Calculated properties

According to MACE-MPA-0 (machine-learned potential), RhCs3O4 [I4/mmm, No. 139] has a volume per atom of 24 Å³ per atom.